Calculated properties

r²SCAN predicts that a (110) slab of tetragonal AlRh2Mg [P4/mmm, no. 123] (8.5 Å thick layer) has a density of states within about 0.2 eV of the Fermi level of 0.503 states/eV per atom.

PET-OMat-S (machine-learned potential) gives rhombohedral Tl13Na3K8 [R-3m, no. 166] a shear modulus (Hill average) of 8.02 GPa, a Young's modulus (Hill average) of 20.62 GPa, an elastic constant C11 of 25.66 GPa, an elastic constant C12 of 10.66 GPa, an elastic constant C13 of 11.17 GPa and an elastic constant C33 of 27.37 GPa.

PBEsol gives Rh substituting for Co in B2 CoAl [Pm-3m] (1 in 16) a substitution energy of -0.7 eV.

r²SCAN gives orthorhombic PtCaSb [Pnma, no. 62] a lattice constant a of 7.380 Å, a lattice constant b of 4.589 Å and a lattice constant c of 7.915 Å.

PBEsol predicts that a (100) slab of orthorhombic AlAu2Sr2 [Fdd2, no. 43] (8.1 Å thick layer) has a density of states within about 0.2 eV of the Fermi level of 0.522 states/eV per atom.

HSE06 predicts that a neutral P-site vacancy (site 3 of 5) in monoclinic Ga2In4P5As [Cm, no. 8] (36-atom supercell, referenced to the pure elements) (remark: doubtful: it includes the strain energy of another functional's geometry) has a defect formation energy of 2.7 eV.

HSE06 gives a (101) slab of tetragonal Pb2Lu [I4/mmm, no. 139] (14.5 Å thick layer) a work function of 3.9 eV.

HSE06 gives the (010) surface of Ti5In [Amm2] (8.8 Å film) a work function of 3.3 eV.